Y4Ni3PtSb4 (P-43m) was studied in r2SCAN+rVV10, where its volume equals 21.6 Å³/atom.